Computed values

Crystal  Space group  Method  Result
CsYI$_4$  No. 15  r²SCAN+rVV10  hole effective mass along b 1.5 m0; hole effective mass m$_h$* at 15° from the (001) normal 1.6 m0; hole eff. mass (15° from a) 9.7 m0
Na$_2$LiI$_3$  No. 71  r²SCAN+rVV10  hole effective mass along a 1.1 m0; hole effective mass along b 1.6 m0; hole mass parallel to the c-axis 2.7 m0
V$_9$O$_{21}$(PO$_4$)  No. 82  r2SCAN  basal-plane hole effective mass 7.4 m0; hole mass parallel to the c-axis 2.7 m0
Ba2Ag2CuMgF14  C2/c  r2SCAN  hole effective mass along a 45 m0
CdAs  No. 61  r2SCAN  hole mass parallel to the c-axis 0.22 m0; hole effective mass along a 0.44 m0; hole effective mass along b 0.65 m0
C14H10ClNO6  P-1  r²SCAN+rVV10  hole eff. mass (9° from [1−10]) 4.1 m0; hole eff. mass (10° from [11−1]) 13 m0; hole eff. mass (15° from [111]) 27 m0
C17H12ClNO2  P-1  r²SCAN+rVV10  m$_h$* (13° from b) 2.5 m0; hole eff. mass (5° from [1−11]) 4.2 m0; hole effective mass at 16° from the normal to the bc plane 5.9 m0
Fr$_5$CuO$_2$Se  No. 123  r²SCAN+rVV10  basal-plane hole effective mass 1.7 m0